Simulation summary

r2SCAN predicts that 3C-SiC (F-43m) with P on 1.56% of the C sites (7.6×10²⁰ cm⁻³) (periodic array of neutral dopants, at the undoped r2SCAN lattice, no spin-orbit coupling) (remark: not checked against measurements) has a Fermi level referenced to the CBM in the charged, jellium-compensated undoped cell with as many conduction electrons of 0.422 eV.